DFT results

cubic TlPdF3 (space group Pm-3m, #221), indium-for-thallium substitution, site fraction 1/8
functional: PBEsol
energy of substitution: 0.4 eV

tetragonal TaMoN (space group P4/nmm, #129), lead-for-tantalum substitution, site fraction 1/8
functional: r2SCAN-L
remark: doubtful: it includes the strain energy of another functional's geometry
energy of substitution: 5.7 eV

Zr3SSe3Te2 (space group P3m1), Sc substituting for Zr (site 3 of 3), 1 in 12
functional: HSE06+D3(BJ)
remark: doubtful: it includes the strain energy of another functional's geometry
energy of substitution: -0.3 eV

tetragonal CaCu2GeS4 (space group I-42m, #121), phosphorus-for-sulfur substitution, site fraction 1/16
functional: PBEsol
energy of substitution: 1.5 eV

Ag3Cu2Al3 (space group R3m), Ga substituting for Al (next to 9 Al and 3 Cu), 1 in 12
functional: r2SCAN
energy of substitution: 0.2 eV

trigonal VWN2 (space group P3m1, #156), titanium-for-vanadium substitution (site 3 of 3), site fraction 1/12
functional: HSE06
energy of substitution: -1.4 eV

cubic Ti6ZnBi (space group Pm-3, #200), magnesium-for-bismuth substitution, site fraction 1/4
functional: r2SCAN+SOC
energy of substitution: 1.4 eV

rhombohedral RbAlC2O6 (space group R-3, #148), cadmium-for-aluminum substitution, site fraction 1/4
functional: HSE06
remark: doubtful: it includes the strain energy of another functional's geometry
energy of substitution: 7.6 eV

A15 Cr3Ge, manganese-for-germanium substitution, site fraction 1/8
functional: PBEsol
energy of substitution: 1.1 eV

GeBi4STe6 (space group P-3m1), Br substituting for Te (site 3 of 3), 1 in 18
functional: HSE06
remark: doubtful: it includes the strain energy of another functional's geometry
energy of substitution: 0.0 eV

α-tantalum hemicarbide, tin-for-tantalum substitution, site fraction 1/18
functional: SCAN+rVV10
remark: doubtful: it includes the strain energy of another functional's geometry
energy of substitution: 3.4 eV

Pt2SSe2Te (space group Pm), As substituting for Te (site 2 of 2), 1 in 4
functional: rev-vdW-DF2
remark: doubtful: it includes the strain energy of another functional's geometry
energy of substitution: 0.3 eV

cubic ScHfRuCo (space group F-43m, #216), iridium-for-cobalt substitution, site fraction 1/8
functional: r2SCAN+rVV10
remark: doubtful: the cells may be in different spin or electronic states, so their differences needn't come from the stated change
energy of substitution: -2.5 eV

cubic LaPt4Ag (space group F-43m, #216), copper-for-platinum substitution, site fraction 1/16
functional: MS0
remark: doubtful: it includes the strain energy of another functional's geometry
energy of substitution: 0.6 eV

cubic copper(I) tetracyanoborate (space group P-43m, #215), titanium-for-copper substitution, site fraction 1/4
functional: r2SCAN
energy of substitution: -0.5 eV

Rb2Cd2OSe2 (space group C2/m), Sb substituting for Se, 1 in 8
functional: LDA
remark: doubtful: it includes the strain energy of another functional's geometry
energy of substitution: 2.3 eV